HSE06-D3(BJ)//r2SCAN+rVV10 with a ωB97M-V cluster correction gives the etch step (*Si)2(*SiCl)SiCl + Cl(g) → (*Si)2SiCl2 + *SiCl• (Cl• breaking the Si-Si dimer bond; biaxially strained by -2%) on dimer-reconstructed Si(100)-(2×1) surface with each dimer atom capped by one Cl (1.14 nm² surface cell) (remark: r2SCAN+rVV10 missed its lab check on barriers; a barrierless path may exist; semilocal DFT tends to lower or remove radicals' barriers; the saddle may be that of another motion) a reverse activation energy of 1.29 eV.